DFT results

Formula	Case	Method	Remark	Result
SiO2 film on the Si(001) substrate in model 3	Si atom (bonded to 4 O at 1.60 to 1.63 Å; 1.1 Å into the amorphous SiO2 from the interface) in a stack	HSE06 ΔSCF	atoms' shifts narrowly missed their lab check; one small model of the interface; the frozen core made Si's shifts 12% too large in test molecules; includes this model's interface dipole	Si 2p core-level shift with respect to the mean binding energy in the silicon interior 3.57 eV
W(110)/a-SiO2/W(110) stack with 1.8 extra O atoms per nm²	Si atom (bonded to 3 O at 1.61 to 1.69 Å and 1 Si at 2.39 Å; 2.6 Å into the amorphous SiO2 from the electrode's outer plane) in a stack	r²SCAN ΔSCF	atoms' shifts narrowly missed their lab check; one small model of the interface; the stack has a lower, rebuilt form; the shift's zero is unsure by a few tenths of an eV; the frozen core made Si's shifts 12% too large in test molecules	silicon 2p binding energy minus its average over the amorphous SiO2 region 3 to 5.5 Å away from the metal -1.26 eV